First-principles data

[DFT-r2SCAN] YCo2Al3 [Imma, orthorhombic]: intraband plasma frequency = 4.16 eV, Fermi velocity v_F (rms) = 4.68 ×10⁵ m/s, ρ_0 × λ = 15.7 ×10⁻¹⁶ Ω m², minimum plasma frequency = 3.91 eV, max. plasma freq. = 4.49 eV, resistivity scaling figure of merit ρλ for the best axis = 12.9 ×10⁻¹⁶ Ω m²